Calculated properties

[TASK on r2SCAN geometries] cerium-doped c-SrTiO₃ (Pm-3m) (Ce on 12.5% of Ti sites, 2.1×10²¹ Ce atoms per cm³), periodically repeated neutral dopants, lattice constants fixed at the undoped r2SCAN values, no SOC (remark: not checked against measurements; forms that distort the whole host were lower): mean energy of the Ce f level in the conduction band (above the valence band edge) = 4.21 eV, bottom of the Ce f level in the conduction band (above the valence band edge) = 3.65 eV, top of the Ce f level in the conduction band (above the valence band edge) = 5.12 eV, filling of the Ce f level in the conduction band = 0.0 %, share on Ce of the Ce f level in the conduction band = 64 %
[TASK on r2SCAN geometries] Zn₂SnO₄ (P₄₁₂₂) with 12.5% Ce substitution for Sn (1.5×10²¹ cm⁻³), periodically repeated neutral dopants, lattice constants fixed at the undoped r2SCAN values, no SOC (remark: not checked against measurements): mean energy of the Ce f level in the conduction band (above the valence band edge) = 3.15 eV, bottom of the Ce f level in the conduction band (above the valence band edge) = 3.03 eV, top of the Ce f level in the conduction band (above the valence band edge) = 3.29 eV, filling of the Ce f level in the conduction band = 0.0 %, share on Ce of the Ce f level in the conduction band = 91 %